Computed values

When COOH* dissociation to CO₂* + H* on CO/Rh(211) with 5.6 CO species/nm² (A = 1.07 nm²) is calculated with harmonic transition-state theory on RPBE//rev-vdW-DF2 (remark: the barrier may be too high, as the path starts above the reactants' lowest state), the log10(k_f/s⁻¹) at 200 °C is 2.8, the log10(k_f/s⁻¹) at 300 °C is 4.6, the log10(k_f/s⁻¹) at 400 °C is 5.9 and the log10 of the reverse rate constant in s⁻¹ at 300 °C, per site at unit coverages is -1.4.
When the elementary step cyclo[CCCH₂CH₂CH(O)CCH₂CH]* → cyclo[CCCH₂CH₂CH(O)CCHCH]* + H* on the Ir(100) surface is calculated with harmonic transition-state theory on r2SCAN+rVV10//rev-vdW-DF2 (remark: the same calculation in rev-vdW-DF2 missed its lab check on barriers), the log10(k_f/s⁻¹) at 200 °C is 8.5, the log10(k_f/s⁻¹) at 300 °C is 9.4, the log10(k_f/s⁻¹) at 400 °C is 10.1 and the log10 of the reverse rate constant in s⁻¹ at 300 °C, per site at unit coverages is 5.7.
We ran harmonic transition-state theory on r2SCAN+rVV10//rev-vdW-DF2 on CH₃CH₂I* dissociation to CH₃CHI* + H* on CH₃/Ru(0001) with 5.9 CH₃ species/nm² (A = 1.02 nm²) (remark: the same calculation in rev-vdW-DF2 missed its lab check on clean surfaces' barriers; the barrier may be too high, as the path starts above the reactants' lowest state) and found that its log10(k_f/s⁻¹) at 200 °C is 4.7, its log10(k_f/s⁻¹) at 300 °C is 6.0 and its log10(k_f/s⁻¹) at 400 °C is 6.9.